DFT results

We ran r2SCAN on B2 CoFe [Pm-3m] and found that its D(E) averaged from about 0.2 eV below to about 0.2 eV above E$_{F}$ is 0.339 states/eV per atom, its ⟨v$_{F}$⟩ is 6.722 10⁵ m/s, its DOS spin polarization near E$_{F}$ is -23.88 % and its largest atomic spin magnetic moment is 3.096 μB. Measurements on it find an ordered moment of 3 μB (B2, for Fe, ordered alloy, approximate value, polarised neutron diffraction).
We ran r2SCAN on TiNbPd2 [P4/mmm] and found that its D(E) averaged from about 0.2 eV below to about 0.2 eV above E$_{F}$ is 1.000 states/eV per atom and its ⟨v$_{F}$⟩ is 4.216 10⁵ m/s.
When Ta [Im$\bar{3}$m] is calculated with MS-PBEl, the D(E) averaged from about 0.2 eV below to about 0.2 eV above E$_{F}$ is 1.321 states/eV per atom, the ⟨v$_{F}$⟩ is 6.126 10⁵ m/s, the intraband plasma frequency ω$_{p}$ (isotropic average) is 9.153 eV and the ⟨ρλ⟩ (orientational average) is 4.135 10⁻¹⁶ Ω m². Measurements on it find a plasma energy of 6.2 eV.
We ran HSE12 on HfV$_{3}$C$_{2}$N$_{2}$ [Pmmm] and found that its D(E) averaged from about 0.2 eV below to about 0.2 eV above E$_{F}$ is 0.185 states/eV per atom.
We ran r2SCAN+D3(BJ) on Zr$_{3}$HfCN$_{3}$ [I4mm] and found that its D(E) averaged from about 0.2 eV below to about 0.2 eV above E$_{F}$ is 0.262 states/eV per atom.
When Hf$_{2}$ZrSe$_{4}$Te$_{2}$ [P3m1] (pressure: 3 GPa) is calculated with LAK, the D(E) averaged from about 0.2 eV below to about 0.2 eV above E$_{F}$ is 0.164 states/eV per atom.
We ran WC on Zr$_{5}$Li [P4/mmm] and found that its D(E) averaged from about 0.2 eV below to about 0.2 eV above E$_{F}$ is 1.177 states/eV per atom.
When Zn$_{5}$Cu$_{4}$ [I4/mmm] (pressure: 4 GPa) is calculated with HSEsol, the D(E) averaged from about 0.2 eV below to about 0.2 eV above E$_{F}$ is 0.174 states/eV per atom.
We ran AM05 on LiIrGa2 [Fm-3m] and found that its D(E) averaged from about 0.2 eV below to about 0.2 eV above E$_{F}$ is 0.378 states/eV per atom and its ⟨v$_{F}$⟩ is 8.255 10⁵ m/s.
When SrPd$_{2}$P$_{4}$ [I4/mmm] is calculated with HSE06, the D(E) averaged from about 0.2 eV below to about 0.2 eV above E$_{F}$ is 0.066 states/eV per atom, the modulus of rigidity (Hill average) is 41.27 GPa, the Hill-averaged Young's modulus is 108.7 GPa, the C$_{11}$ is 196.9 GPa, the C$_{12}$ is 39.21 GPa and the C$_{13}$ is 63.86 GPa.
We ran HSE12s on Pd2CuIn [P4/mmm] and found that its D(E) averaged from about 0.2 eV below to about 0.2 eV above E$_{F}$ is 0.163 states/eV per atom and its ⟨v$_{F}$⟩ is 9.383 10⁵ m/s.
We ran MGGAC on WOF$_{3}$ [Cmcm] ((100) biaxial strain, ε$_{∥}$ = +2.4%, ε$_{⊥}$ = 0) and found that its D(E) averaged from about 0.2 eV below to about 0.2 eV above E$_{F}$ is 0.685 states/eV per atom.